Calculated properties

- tetragonal Cu₃AsS₄, Mn on the As site, sublattice concentration 1/5: r2SCAN+rVV10 substitution energy -1.70 eV
- tantalum digermanide [No. 153], Bi on the Ge site, sublattice concentration 1/18: optB86b-vdW (remark: doubtful: it includes the strain energy of another functional's geometry) substitution energy 2.07 eV
- Hg₄Zn₃Te₇ [No. 8], Cu on the Hg site (site 4 of 4), sublattice concentration 1/12: LDA (remark: doubtful: it includes the strain energy of another functional's geometry) substitution energy 0.19 eV
- YIrZn [No. 63], Co on the Ir site, sublattice concentration 1/12: HSE06 (remark: doubtful: it includes the strain energy of another functional's geometry) substitution energy 2.28 eV
- Cu2CdSnTe4 [I-42m], Zn substituting for Cd, 1 in 4: r2SCAN+SOC substitution energy 0.05 eV
- BaSrPt₈B₂ [No. 191], C on the B site, sublattice concentration 1/6: HSE06 substitution energy 2.46 eV
- TaNbCAs [P-3m1], Ge substituting for As, 1 in 8: HSE06 substitution energy 0.62 eV
- MgYAu₂Zn₂ [No. 164], Cd on the Zn site, sublattice concentration 1/12: r²SCAN substitution energy 0.38 eV